DFT results

| Compound | Symmetry | Functional | Result |
|---|---|---|---|
| hexagonal CsCoCl₃ | P6₃/mmc | r²SCAN+U+rVV10 | field gradient Vzz (Cs) 3.44 ×10²¹ V/m²; field gradient's asymmetry (Cs) 0.00; quadrupole coupling size (Cs) 0.285 MHz; highest NQR line (Cs) 0.061 MHz; field gradient Vzz (Co) 8.51 ×10²¹ V/m²; field gradient's asymmetry (Co) 0.00 |
| orthorhombic ScIrB₄ | Pbam | r²SCAN | bulk modulus 248 GPa |
| triclinic V₂S₃ | P1̄ | r²SCAN | log moment slope with log volume 0.91; hydrostatic bulk modulus 69.0 GPa |
| monoclinic Sc₂O₂IBr | C2/m | HSE | calculated least direct gap 4.02 eV; calculated band gap with spin-orbit coupling 3.58 eV; calculated least direct gap with spin-orbit coupling 3.86 eV |
| orthorhombic Cs₃AgO₂ | Pnnm | r²SCAN+rVV10 | energy of formation -1.07 eV/atom |
| orthorhombic LiSrLa₃MnO₈ | Amm2 | r²SCAN+U | nearest neighbours (Mn–O) 1.85 Å; nearest neighbours (Li–O) 1.96 Å; nearest neighbours (La–O) 2.28 Å; nearest neighbours (Sr–O) 2.55 Å |
| tetragonal CaMg₂SbN | P4/mmm | r²SCAN | mean Bader basin volume (Ca) 12.4 Å³; mean Bader basin volume (Mg) 6.4 Å³; mean Bader basin volume (Sb) 46.4 Å³; mean Bader basin volume (N) 21.2 Å³ |
| tetragonal Ba₅Gd₈Zn₄O₂₁ | I4/m | r²SCAN | mean electron mass 2.90 m_e |
| SrLa3Pd8 | P3m1 | r²SCAN | unscreened plasma energy of free electrons 2.44 eV; lowest plasmon 8.88 eV; sunlight absorbed by an opaque piece 44 %; daylight through a 10 nm film 22 %; width of hyperbolic range 0.00 eV; mean interband ε2 from 800 to 2500 nm 37 |
| orthorhombic TiNbSb | Pnma | r²SCAN | states at the Fermi level 0.54 per eV per atom |
| tetragonal Fe₈Co | I4/mmm | r²SCAN | reflectance (450 nm) 51 %; reflectance (550 nm) 53 %; reflectance (633 nm) 54 %; reflectance (650 nm) 54 % |
| monoclinic Na₂LiTlF₆ | P2₁/c | r²SCAN | mean Bader basin volume (Na) 8.2 Å³; mean Bader basin volume (Li) 3.1 Å³; mean Bader basin volume (Tl) 14.8 Å³; mean Bader basin volume (F) 15.1 Å³ |